{"formula": "K4HgSb2", "sg": "R-3m", "xc": "PBEsol", "remark": "doubtful", "directionally averaged hole effective mass (harmonic mean) [m0]": 1.455}
{"formula": "AgAuAl2Se4", "sg": "I-4", "xc": "PBEsol", "directionally averaged hole effective mass (harmonic mean) [m0]": 0.220}
{"formula": "CuAl4InO8", "sg": "R3m", "xc": "PBEsol", "remark": "doubtful", "directionally averaged hole effective mass (harmonic mean) [m0]": 4.778}
{"formula": "Rb2LuSbTe4", "sg": "P2/m", "xc": "PBEsol", "remark": "doubtful", "directionally averaged hole effective mass (harmonic mean) [m0]": 0.361}